Computed values

HSE06 predicts that a complex of a C substitutional on O and a Ge substitutional on Zr (C_O–Ge_Zr) in monoclinic ZrO2 (charge -1, spin 1/2, on the O site with 4 Zr at a mean 2.21 Å, about C1 symmetry, nucleus: Zr with 6 O at 2.05 to 2.30 Å and 1 C at 2.37 Å, 2.37 Å from the atom with the most spin) (remark: this charge is never the stable one; the isotropic part lacks core polarization) has a ⁹¹Zr anisotropic hyperfine coupling constant b (A∥ = a + 2b) of -12.6 MHz.
HSE06 gives a complex of a Ga substitutional on Hf and a Ta substitutional on Hf (Ga_Hf–Ta_Hf) in ordered Hf0.5Zr0.5O2 (Pc, No. 7) (polar orthorhombic phase, Hf and Zr in alternate (001) planes, charge -1, spin 1/2, about C1 symmetry, nucleus: Zr with 7 O at 2.03 to 2.29 Å, 3.44 Å from the atom with the most spin) (remark: hardly checked against measurements for such a metal; the isotropic part lacks core polarization) a ⁹¹Zr anisotropic hyperfine coupling constant b (A∥ = a + 2b) of -0.48 MHz.